DFT (PBEsol) gives hexagonal uranium arsenide (UAs) in P6₃/mmc, #194 (initialized in the NiAs-type phase) a lowest zone-center optical phonon frequency (negative if imaginary) of 92.23 1/cm.
DFT (PBEsol) gives YAgAl in C2/m a lowest zone-center optical phonon frequency (negative if imaginary) of 81.41 1/cm.
SevenNet-0 (machine-learned potential) predicts that monoclinic Nb₂HfTaC₂N₂ in C2/m, #12 has a lowest zone-center optical phonon frequency (negative if imaginary) of 62.69 1/cm.
MACE-MPA-0 (machine-learned potential) predicts that tetragonal ordered Sc₀.₈In₀.₂N in I4/m, #87 has a lowest zone-center optical phonon frequency (negative if imaginary) of 163.1 1/cm.
rVV10 gives orthorhombic C₈H₁₀ in Pbca, #61 a lowest zone-center optical phonon frequency (negative if imaginary) of 15.07 1/cm.
MACE-MPA-0 (machine-learned potential) gives tetragonal Na₂CdGeO₄ in I4̄, #82 a lowest zone-center optical phonon frequency (negative if imaginary) of 121.5 1/cm.
SevenNet-l3i5 (machine-learned potential) gives GaHfZr2N4 in P2/m a lowest zone-center optical phonon frequency (negative if imaginary) of 47.11 1/cm.
PET-MAD-S 1.6 (machine-learned potential) predicts that GaAlPSb in P3m1 (+2.25% shear strain between [0001] and [11-20]) has a lowest zone-center optical phonon frequency (negative if imaginary) of 62.31 1/cm.
SevenNet-0 (machine-learned potential) predicts that MnRhPtNi in Pmmm has a lowest zone-center optical phonon frequency (negative if imaginary) of 92.15 1/cm.
DFT (r2SCAN) gives orthorhombic ordered In₀.₅Ga₀.₂₅Al₀.₂₅Sb in Amm2, #38 a lowest zone-center optical phonon frequency (negative if imaginary) of 35.17 1/cm.
MACE-MPA-0 (machine-learned potential) gives hexagonal lanthanum copper germanide (LaCuGe) in P6̄m2, #187 (-0.75% isotropic strain within the (0001) plane) a lowest zone-center optical phonon frequency (negative if imaginary) of 92.97 1/cm.
SevenNet-0 (machine-learned potential) predicts that orthorhombic Mn₅Pd intermetallic in Amm2, #38 has a lowest zone-center optical phonon frequency (negative if imaginary) of 81.37 1/cm.
MACE-MPA-0 (machine-learned potential) predicts that orthorhombic zirconium tantalum nickel silicide (Zr₂TaNi₄Si₄) in Imm2, #44 has a lowest zone-center optical phonon frequency (negative if imaginary) of 90.07 1/cm.
DFT (PBEsol) predicts that tetragonal lutetium copper oxide (Lu₂CuO₄) in I4/mmm, #139 has a lowest zone-center optical phonon frequency (negative if imaginary) of 62.14 1/cm.
MACE-MPA-0 (machine-learned potential) predicts that Ta11Mo in Cmmm has a lowest zone-center optical phonon frequency (negative if imaginary) of 74.80 1/cm.
DFT (PBEsol) gives rhombohedral CoAgBi₆ intermetallic in R3̄, #148 a lowest zone-center optical phonon frequency (negative if imaginary) of 29.64 1/cm.
HISS gives tetragonal lutetium nickel phosphide (LuNiP₂) in P4/nmm, #129 a lowest zone-center optical phonon frequency (negative if imaginary) of -161.2 1/cm.
SevenNet-l3i5 (machine-learned potential) predicts that Au4Ag in I4/m has a lowest zone-center optical phonon frequency (negative if imaginary) of 59.80 1/cm.
DFT (PBEsol) predicts that orthorhombic silver telluride (Ag₂Te₃) in Fdd2, #43 has a lowest zone-center optical phonon frequency (negative if imaginary) of 19.52 1/cm.
PET-MAD-S 1.6 (machine-learned potential) predicts that Zr4TlCdC2 in P-6m2 has a lowest zone-center optical phonon frequency (negative if imaginary) of 41.67 1/cm.
SOGGA predicts that Fe2PtAl3 in P4/mmm has a lowest zone-center optical phonon frequency (negative if imaginary) of 114.1 1/cm.
DFT (r2SCAN) gives tetragonal BaCdPt intermetallic in P4/nmm, #129 a lowest zone-center optical phonon frequency (negative if imaginary) of 56.57 1/cm.
hybrid DFT (HSE06) gives tetragonal titanium tantalum nickel silicide (TiTaNiSi₅) in P4/mmm, #123 a lowest zone-center optical phonon frequency (negative if imaginary) of -170.5 1/cm.
MACE-MPA-0+D3(BJ) (machine-learned potential) predicts that monoclinic NaH₃NBr in P2₁, #4 has a lowest zone-center optical phonon frequency (negative if imaginary) of 49.74 1/cm.